Calculated properties

SCAN predicts that BaGeCO in P3m1 has a calculated smallest direct gap of 1.340 eV. In the lab, unstrained SiC (3C, F-43m) shows a smallest direct gap of 6.0 eV (298 K). HSE06@PBE gives 8H-silicon carbide (+1.6% equibiaxial strain in (0001)) a calculated smallest direct gap of 3.872 eV. revTPSS gives CsGeClI2 in Pmmm a calculated smallest direct gap of 1.983 eV. r2SCAN+SOC gives Li2BiNbO6 in P4/m (at a pressure of 16 GPa) a calculated smallest direct gap of 0.946 eV. Experiment gives unstrained ZnS (4H, P63mc) a band gap of 3.85 eV. PBE+D4 predicts that 4H-zinc sulfide (+0.8% equibiaxial strain in (10-10)) has a calculated smallest direct gap of 2.180 eV. In the lab, LiZnAs (F-43m) shows a band gap of 1.5 eV (direct). GW (G0W0 from PBE) predicts that half-Heusler lithium zinc arsenide has a calculated smallest direct gap of 1.428 eV. LDA predicts that a nanosheet of MoSSe has a calculated smallest direct gap of 1.756 eV. PBE0@PBE predicts that a nanosheet of HfZrS4 (uniaxial strain εyy = +2%, y in-plane and ⊥ shortest lattice vector) has a calculated smallest direct gap of 2.922 eV. HSE06 predicts that SiPBr in Ima2 (in the SiPI lattice) has a calculated smallest direct gap of 2.130 eV. r2SCAN gives RbFeTe2 in C2/c a calculated smallest direct gap of 0.924 eV. r2SCAN predicts that Si2GeSn in Pmm2 (+3% biaxial strain in the (001) plane, other dimensions held) has a calculated smallest direct gap of 0.446 eV. PBEsol predicts that PbCd4Se5 in C2/m (remark: doubtful: the gap is so narrow that the bands may be crossed or inverted) has a calculated smallest direct gap of 0.839 eV. PBE0 predicts that In6P3As2Sb in P3m1 (-0.5% equibiaxial strain in (0001)) has a calculated smallest direct gap of 0.416 eV. r2SCAN gives Sr2HfSnO6 in P4/mmm (in the Sr2TiSnO6 lattice) a calculated smallest direct gap of 5.508 eV. GW (G0W0 from PBE) gives tetragonal lead titanate in P4mm (+1.6% (001) biaxial strain, out-of-plane dimension fixed) a calculated smallest direct gap of 3.765 eV. In experiments on unstrained BaZrO3 (cubic perovskite, Pm-3m), the smallest direct gap is 5.3 eV (Gamma-Gamma). GW (G0W0 from LDA) gives cubic barium zirconate (+0.8% equibiaxial strain in (110)) a calculated smallest direct gap of 4.926 eV.